Compound  System  Theory  Remark  Energy relative to the bulk wurtzite (P63mc) phase and free H2O at 0 K [meV per cation]
free-standing wurtzite (P6_3mc) GaN(11-20) slab with 10 cation layers  with 3 H2O taken up on each face per 29 Å² cell  LDA on r²SCAN+rVV10 geometries  not checked against measurements  -260.0
free-standing wurtzite (P6_3mc) AlN(11-20) slab with 10 cation layers  with 1 H2O taken up on each face per 27 Å² cell  r²SCAN on r²SCAN+rVV10 geometries  not checked against measurements  128.2
free-standing wurtzite (P6_3mc) ZnO(10-10) slab with 6 cation layers  2×1 cell, with 2 H2O taken up on each face per 34 Å² cell  one-shot HSE06 on r²SCAN+rVV10 orbitals and geometries  not checked against measurements  -34.9